Cu/Ru(0001) at −1% strain, 70 °C, 10 Pa was studied in RPBE (remark: counted from water less hydrogen), where its ΔE_O equals 0.78 eV.
Within GGA-PBE, the MoC gate on 1.8-nm-thick HfO2 and 0.4-nm-thick SiO2 with a capping plane containing 1 Al and an oxygen plane containing 3 N is found to have a work per unit area to separate the interface into two free surfaces of 6.68 J m-2.
rhombohedral CaNiF6 (space group R-3) was studied in DD-r2SCANH, where its DD-r²SCANH direct–fundamental gap difference Eg,dir − Eg equals 0.07 eV.
Within r2SCAN+rVV10, the (0 1 1) orthorhombic TiNb2SnH2 surface (space group Ama2) is found to have a surface energy of 1.8 J m-2.